Simulation summary

crystal & symmetry & system & method & remark & surface energy γ [J/m^2] \\
\hline
Pd-Cu compound Pd$_3$Cu & P6$_3$/mmc, No. 194 & (0001) face, 8.9 Å slab & rMS-RPBEl & doubtful: it includes the strain energy of another functional's geometry & 1.35 \\